DFT results

Compound & Symmetry & Method & 2p-projected electron count per F site in the occupied bands & VBM-referenced center of mass of the occupied F 2p partial DOS [eV] \\
\hline
Rb$_2$AgSc$_3$F$_{12}$ & R$\bar{3}$m & r²SCAN & 5.6 & -3.80 \\